DFT results

[r2SCAN+rVV10] PbSe2 in I4/mcm: volume-specific absorption cross-section σ_abs/V of a small sphere in H₂O (400–700 nm) = 6.1 μm²/μm³, volume-specific absorption cross-section σ_abs/V of a small sphere in H₂O (700–1350 nm) = 2.3 μm²/μm³
[r2SCAN meta-GGA] Pt12Al3Sb in P4/mmm: volume-specific absorption cross-section σ_abs/V of a small sphere in H₂O (400–700 nm) = 8.9 μm²/μm³, volume-specific absorption cross-section σ_abs/V of a small sphere in H₂O (700–1350 nm) = 2.3 μm²/μm³
[r2SCAN meta-GGA] TiPtCuIn in F-43m: volume-specific absorption cross-section σ_abs/V of a small sphere in H₂O (400–700 nm) = 12 μm²/μm³, volume-specific absorption cross-section σ_abs/V of a small sphere in H₂O (700–1350 nm) = 4.1 μm²/μm³
[r2SCAN meta-GGA] YPd7Ge2 in I4/mmm, No. 139: volume-specific absorption cross-section σ_abs/V of a small sphere in H₂O (400–700 nm) = 14 μm²/μm³, volume-specific absorption cross-section σ_abs/V of a small sphere in H₂O (700–1350 nm) = 6.1 μm²/μm³